At the HSE06 level, LaScN2 (R-3m) shows a magnetic moment of 0.00 μB per atom. According to r2SCAN+rVV10, ZnBeS2 (R3m) has a magnetic moment of 0.00 μB per atom. According to r2SCAN+rVV10, KFeAlH6 (C2/m) has a magnetic moment of 0.00 μB per atom. At the HSE06+D3 level, magnesium telluride (R3m) shows a magnetic moment of 0.00 μB per atom. According to r2SCAN+rVV10, CdZnSiTe4 (I-4) has a magnetic moment of 0.00 μB per atom. According to r2SCAN+rVV10, BaAg3 (Pmma) has a magnetic moment of 0.00 μB per atom. At the PBE0 level, RbSc2TaO6 (R-3) shows a magnetic moment of 0.00 μB per atom. According to r2SCAN, RuSi3 (P63/mmc) has a magnetic moment of 0.00 μB per atom. At the r2SCAN level, IrAl4 (C2/m) shows a magnetic moment of 0.00 μB per atom. At the r2SCANh level, SrThN2 (R-3m) shows a magnetic moment of 0.00 μB per atom. According to r2SCAN, ordered PtSe0.2S0.8 (P42/m) has a magnetic moment of 0.00 μB per atom. According to r2SCANh, Au4SiO8 (I41/a) has a magnetic moment of 0.00 μB per atom. At the r2SCAN+rVV10 level, Cd5Te4S (R3m) shows a magnetic moment of 0.00 μB per atom. At the r2SCAN level, Ba4Al6O13 (C2) shows a magnetic moment of 0.00 μB per atom. At the r2SCAN level, LiMgScWN4 (Pc) shows a magnetic moment of 0.00 μB per atom. At the r2SCAN level, Ac2O2S (P-3m1) shows a magnetic moment of 0.00 μB per atom.